Simulation summary

- MgVGe (P4/nmm): PET-MAD-S 1.6 (machine-learned potential) modulus of rigidity (Hill average) 46.99 GPa, E_Hill 120.4 GPa, stiffness matrix element C11 121.0 GPa, stiffness matrix element C12 98.59 GPa, stiffness matrix element C13 43.82 GPa, stiffness matrix element C33 215.7 GPa
- Sb₂Ti₅W (No. 115): LDA average volume per atom 16.4 Å³/atom
- zinc-blende MgSe (F-43m), at 0.5 GPa: r2SCAN average volume per atom 25.9 Å³/atom
- AsZr₂ (No. 139), pressurized to 16 GPa: SOGGA11 lowest optical phonon frequency at Γ (imaginary shown as negative) 101.3 cm^-1